Calculated properties

Calculations on HBr adsorbed on clean Si(100)-p(2×2) with tilted dimers, 1.7 molecules nm⁻² (1.18 nm² supercell) with r2SCAN+rVV10 (remark: this method missed its lab check on level shifts) yield a vacuum level shift relative to the unmodified surface, referenced to the electrostatic potential deep in the slab of 0.12 eV.